Computed values

AlAg$_2$Ca in Pnma; r²SCAN; hyperbolic bandwidth: 0.00 eV; average imaginary part of the interband relative permittivity (800–2500 nm): 43
Co$_8$Ge in I4/mmm; r²SCAN; mean net atomic charge of Co from Bader analysis: 0.02 e; mean net atomic charge of Ge from Bader analysis: -0.15 e